Computed values

Tl2MnSnCl6 in R-3, (11-20) surface, 11.1 Å film / DFT (PBEsol) (remark: not the ground state) / largest on-site spin moment: 4.337 Bohr magnetons